Simulation summary

LiMoS2 (No. 2)
functional: r2SCAN meta-GGA
electron density-of-states effective mass: 3.0 mₑ
effective density of states in the conduction band at room temperature: 1.3e+20 cm⁻³
E_CB2 − E_CB1: 0.12 eV
effective mass of holes: 5.0 mₑ
hole density-of-states effective mass: 9.4 mₑ
300 K effective density of valence-band states N_V: 7.2e+20 cm⁻³

Ag6AuBi (P-6m2)
functional: r2SCAN meta-GGA
formation energy from the elements: 0.03 eV per atom

Sc2Ni4AlSi3 (No. 115)
functional: r2SCAN meta-GGA
unscreened plasma frequency: 4.68 eV
RMS Fermi velocity: 4.59 ×10⁵ m/s
ρ_0 × λ: 10.7 ×10⁻¹⁶ Ω m²
lowest Drude plasma frequency: 3.98 eV
maximum plasma frequency: 4.99 eV
electrical resistivity times electron mean free path (ρ·λ) for transport along the best axis: 9.19 ×10⁻¹⁶ Ω m²

Tl3BeCl5 (I4/mcm)
functional: r2SCAN+rVV10
theoretical smallest same-k valence-to-conduction gap with SOC: 3.65 eV

Sr2Rh3Ga5 (No. 72)
functional: r2SCAN meta-GGA
Bader volume averaged over Sr sites: 17.7 Å^3
Bader volume averaged over Rh sites: 22.5 Å^3
Bader volume averaged over Ga sites: 17.7 Å^3

NaSrPaO4 (Imma)
functional: r2SCAN meta-GGA
EFG tensor eigenvalue V_zz for Na: 0.80 ×10²¹ V/m²
quadrupole asymmetry parameter for sodium: 0.70
absolute value of eQV_zz/h at the sodium nucleus: 2.01 MHz
max. NQR freq. (Na): 1.08 MHz
EFG tensor eigenvalue V_zz for Sr: -9.26 ×10²¹ V/m²
quadrupole asymmetry parameter for strontium: 0.97

Sc6Ni18Ge11 (No. 71)
functional: r2SCAN meta-GGA
Ni–Ge nearest-neighbor distance: 2.24 Å
Sc–Ge nearest-neighbor distance: 2.69 Å
Sc–Ni nearest-neighbor distance: 2.69 Å

Ca2LaAg3 (No. 65)
functional: r2SCAN meta-GGA
mean Bader charge on calcium atoms: 1.34 e
mean Bader charge on lanthanum atoms: 1.27 e
mean Bader charge on silver atoms: -1.32 e

CaAu6In (No. 200)
functional: r2SCAN meta-GGA
DOS at E_F with SOC: 0.29 per eV per atom

Fe7Ti5O18 (No. 1)
functional: r2SCAN+U
Bader volume averaged over Fe sites: 8.9 Å^3
Bader volume averaged over Ti sites: 6.9 Å^3
Bader volume averaged over O sites: 12.1 Å^3

CsPdHBr6 (No. 2)
functional: r2SCAN+rVV10
electron effective mass: 0.58 mₑ

LaNi2GaAs (No. 129)
functional: r2SCAN meta-GGA
mean Bader charge on lanthanum atoms: 1.53 e
mean Bader charge on nickel atoms: -0.34 e
mean Bader charge on gallium atoms: -0.07 e
mean Bader charge on arsenic atoms: -0.79 e

Ba2CuUO6 (No. 87)
functional: r2SCAN shifted to the HSE06 gap
n(0): 2.13
ion-clamped dielectric constant: 4.52
real part of the complex refractive index at 589 nm: 2.19
long-wavelength birefringence: 0.088
birefringence (λ = 589 nm): 0.119
V-number: 21

Ca2GaIrO6 (P21/c)
functional: r2SCAN meta-GGA
valence-band separation E_v1 − E_v2 within the VBM spin channel: 0.00 eV

CdIn2UCl8 (No. 10)
functional: HSE06 hybrid DFT
theoretical minimum vertical gap between the valence and conduction bands: 2.28 eV

Li2MoBr6 (R-3)
functional: r2SCAN+U+rVV10
Mo–Br nearest-neighbor distance: 2.56 Å
Li–Br nearest-neighbor distance: 2.69 Å

YScIn2Te4 (P2/m)
functional: r2SCAN+rVV10
elastic stiffness constant C11: 65.5 GPa
elastic stiffness constant C12: 16.4 GPa
elastic stiffness constant C13: 22.6 GPa
elastic stiffness constant C22: 65.2 GPa
elastic stiffness constant C23: 22.4 GPa
elastic stiffness constant C33: 57.3 GPa

VCrMn (No. 99)
functional: r2SCAN meta-GGA
modulus of rigidity: 87.4 GPa
Young's modulus: 203 GPa
Poisson's ratio ν: 0.16
crystal density: 6.63 g/cc
K: 99.3 GPa
universal anisotropy index A^U: 0.10

HoPdGa2 (No. 63)
functional: r2SCAN meta-GGA
reflectance (λ = 450 nm): 48 %
reflectance (λ = 550 nm): 52 %
reflectance (λ = 633 nm): 54 %
reflectance (λ = 650 nm): 54 %

BaFeAl3 (Pm-3m)
functional: r2SCAN meta-GGA
Bader volume averaged over Ba sites: 26.0 Å^3
Bader volume averaged over Fe sites: 32.6 Å^3
Bader volume averaged over Al sites: 15.7 Å^3

BaCu2GeS4 (No. 121)
functional: r2SCAN shifted to the HSE06 gap
real part of the refractive index at 589 nm with the electric field perpendicular to c: 2.82
c-axis refractive index at 589 nm: 2.57

Cs2Mo3O(PO4)(P2O7)2 (No. 11)
functional: r2SCAN+U
V/N: 15.4 Å³ per atom

La3Sn (No. 139)
functional: r2SCAN meta-GGA
5d orbital population per La atom (occupied states): 2.3
mean energy of the filled lanthanum 5d states measured from the Fermi level: -1.23 eV
4f orbital population per La atom (occupied states): 0.1
mean energy of the filled lanthanum 4f states measured from the Fermi level: -0.86 eV
5s orbital population per Sn atom (occupied states): 1.4
mean energy of the filled tin 5s states measured from the Fermi level: -7.12 eV

Mg2Pt3Al9 (No. 63)
functional: r2SCAN meta-GGA
N(E_F): 0.17 per eV per atom